First-principles data

S impurity at the hcp Ru (10-12)[1-210] symmetric tilt GB (replacing Ru, 2.92 solute atoms per nm²) was studied in r²SCAN + Landauer transport (remark: this method missed its lab check on pure metals' clean boundaries; may not be converged), where its segregation-induced change in GB specific resistance equals 0.080 fΩ m², its resistance-area product equals 0.625 fΩ m², its electron reflection coefficient R (mean) equals 52.1 % and its specific Landauer conductance (per unit area) equals 0.8337 ×10¹⁵ S/m². Within PBE0-D3(BJ)//ωB97X-D3(BJ), the gas-phase reaction Al(CH3CH(CH3)O)(CH3)2 + SiH(OSiH3)3 → Al(Si(OSiH3)3)(CH3CH(CH3)O)(CH3) + CH4 (second reactant: a molecular model of a hydride; surface modeled: silica) (remark: not checked against measurements; another of the model's groups binds in the highest saddle, which may lie too low) is found to have a ΔH‡(298 K) relative to separated reactants on the singlet surface of 117.8 kJ/mol. Within r²SCAN+rVV10//rev-vdW-DF2, the reaction BH3* → BH2* + H* on Mo(110) precovered with 7.1 F per nm² (1.12 nm² cell) (remark: the same calculation in rev-vdW-DF2 missed its lab check on clean surfaces' barriers; the layer rearranges into a higher form than its reference, and a lower one may exist) is found to have an activation barrier relative to the adsorbed reactant of 0.10 eV, a reverse E_a relative to isolated adsorbed products of 0.44 eV and a difference in gas-referenced transition-state energy between the covered and clean surfaces (covered − clean) of 0.14 eV. the reaction SiH3CH3* → SiH2CH3* + H* on Ru/Si-terminated CsCl-type RuSi(110) was studied in rev-vdW-DF2 (remark: this method missed its lab check; it probably has a faster way to split), where its activation barrier relative to the adsorbed reactant equals 0.36 eV and its transition-state energy relative to the gas-phase reactant equals -1.29 eV. the reaction acac* → CH3C(O)CHC(CH2)O* + H* on Si-terminated IrSi(011) (axes b < a < c) (acac: acetylacetonate) was studied in rev-vdW-DF2 (remark: not checked against measurements), where its reaction energy with each species adsorbed separately equals -0.31 eV. Within HSE06 ΔSCF on r²SCAN+rVV10 geometries, an O atom (in C9H21O3Ti; bonded to C and Ti; accepting an H bond from O; one of 3 alike) of the adsorbed product of the step O-H* + Ti(OiPr)4 → O-Ti(OiPr)3* + iPrOH on hydroxylated anatase TiO2(001) at a terminal OH coverage of 4.7 nm⁻² (areal coverage of 0.78 per square nanometer) (remark: not checked against measurements; the real surface's full reconstruction is left out; the product may have lower forms) is found to have a core-level O 1s binding-energy shift (relative to O bonded to C and Ti in gaseous Ti(OiPr)4) of -0.31 eV. Within PBEsol (partly with r²SCAN force constants) + T-matrix and Boltzmann transport, a substitutional Mg impurity at the In site (MgIn) in rhombohedral GaInO4Zn (space group R3m, #160) (ordered host, defect charge -1, defect density 1E20/cm³, carrier scattering of phonons omitted, direction-averaged) (remark: the same calculation in r2SCAN missed its lab check on dopants that give free carriers; the defect's scattering is probably a little low; the real, disordered material conducts heat much less well) is found to have a lattice thermal conductivity κ_L at 200 K of 35.8 W/(m·K), a lattice thermal conductivity κ_L at 400 K of 15.2 W/(m·K) and a lattice thermal conductivity κ_L at 600 K of 9.61 W/(m·K). Within HSE06, interstitial H atom in the vicinity of the a-SiO2/a-InGaZnO4 interface (3.5 Å from interface 1 in a-InGaZnO4, bonded to 1 O for q = +1 and to 1 Ga for q = -1) (remark: one site in one model) is found to have a net magnetic moment (spin only) in charge state +1 of 0.00 μB, a shortest bond length of the H atom, to O, charge state +1 of 1 Å and an IAO charge of the H atom, charge state +1 of 0.38 e.